{"compound": "an adlayer of SiCl on Si-terminated hexagonal MoSi2(10-11)", "system": "1.07 nm² cell", "method": "r2SCAN+rVV10//rev-vdW-DF2", "remark": "not checked against measurements", "coverage-dependent average formation energy per adsorbate, θ = 8.4 nm⁻², relative to SiH4, HCl and H2 in the gas phase [eV]": -1.33, "coverage-dependent average formation energy per adsorbate, θ = 9.4 nm⁻², relative to SiH4, HCl and H2 in the gas phase [eV]": -1.16, "coverage-dependent average formation energy per adsorbate, θ = 10.3 nm⁻², relative to SiH4, HCl and H2 in the gas phase [eV]": -1.01}